First-principles data

Pt diffusion along the (11-21)[1-100] symmetric tilt grain boundary in hcp Ru
functional: GGA-PBEsol
remark: the same calculation in r2SCAN missed its lab check
migration energy of the substitutional platinum–ruthenium vacancy complex along [1-100]: 1.59 eV
migration energy of the substitutional platinum–ruthenium vacancy complex along [11-2-6]: 1.59 eV